wurtzite HgS (P63mc, hexagonal) | DFT-PBEsol | elastic tensor component C13: 44.92 GPa | elastic tensor component C33: 92.39 GPa | elastic tensor component C44: 12.50 GPa | Poisson's ratio (Hill): 0.409 | polycrystalline P-wave velocity: 3.150 km/s | transverse acoustic velocity vT in polycrystalline form: 1.234 km/s; vs experimental value: HgS (cinnabar, P3121): longitudinal speed of sound 2.4 km/s, transverse speed of sound 1.27 km/s